Simulation summary

formula	case	theory	remark	initial-state contribution to the O 1s binding energy shift from the average over O atoms in the defect-free film [eV]	defect-induced initial-state shift in the O 1s binding energy of the same atom [eV]
low-density amorphous InGaZnO4 (5.53 g/cm³)	O atom (bonded to 1 In, 1 Ga and 1 Zn; 3.34 Å from the defect) at interstitial H (charge -1; as H on metal; nearest metals In at 1.8 Å, In at 2.1 Å, Zn at 2.9 Å, In at 3.4 Å and In at 3.5 Å)	r2SCAN	not checked against measurements; a learned potential made the glass; usually not the lowest form at this charge; without the cell's charged background, about 0.2 eV higher per unit of positive charge; with the core hole its sign may differ	-0.29	-0.20